According to SevenNet-l3i5 (machine-learned potential), SrLa<sub>2</sub>ZrO<sub>6</sub> (strontium lanthanum zirconium oxide) (R3) has a lowest zone-center optical phonon frequency (negative if imaginary) of 103.5 cm-1.
At the r2SCAN+SOC level, Rb<sub>2</sub>NaGaI<sub>4</sub> (rubidium sodium gallium iodide) (P2/m) (at 1 GPa) shows a calculated energy band gap of 3.24 eV.